PBEsol run on Rh (space group Fm-3m, #225), substitutional Ni dopant (remark: it's magnetic in only some functionals) finished: local magnetic moment of the Ni defect atom, positive when parallel to the cell's total moment = 0.00 μ_B
PBEsol run on TiAl₃ (space group I4/mmm, #139), Ni-for-Al substitution, D0_22-ordered, aluminum site at Wyckoff 2b (remark: it's magnetic in only some functionals) finished: local magnetic moment of the Ni defect atom, positive when parallel to the cell's total moment = 0.00 μ_B